Calculated properties

DFT (PBEsol) gives the (110) monoclinic RbHgF2Br surface (P21/m) (film 7.8 angstroms in thickness) an E_surf of 0.10 J/m2. SevenNet-l3i5 (machine-learned potential) gives the (10-10) hexagonal SrPd2Ga surface (P63/mmc) (film 3.8 angstroms in thickness) an E_surf of 1.00 J/m2.